First-principles data

Calculations on the sulfur–aluminum complex (S_Ge–Al_Ge) in diamond-cubic Ge (at the measured lattice, charge 0, spin 1/2, about C3v symmetry, nucleus: Ge with 4 Ge at 2.45 Å, 3.92 Å from the atom with the most spin, mean of 6 alike) with DD-PBE0 on HSE06 geometries (remark: the cell is far too small for this state; sensitive to the k-mesh; rough, as it's sensitive to the k-mesh; the isotropic part lacks core polarization) yield an isotropic ⁷³Ge hyperfine constant of -18.4 MHz and a ⁷³Ge dipolar hyperfine constant T (A∥ = a_iso + 2T) of -0.45 MHz.